Calculated properties

Formula	Symmetry	Case	Theory	Average volume per atom [Å3/atom]
Hf2Nb3MoN6	Amm2, no. 38	-3% biaxial strain in the (001) plane	HSE06 hybrid DFT	10.3
MnCrIr2	P2/m, no. 10	-	PET-OMat-S (machine-learned potential)	12.9
Y6As2SbBi3	C2/m, no. 12	-	GGA-PBEsol	27.7
Al2TeO6	P-31m	+1.5% biaxial strain in the (11-20) plane	GGA-PBEsol	9.5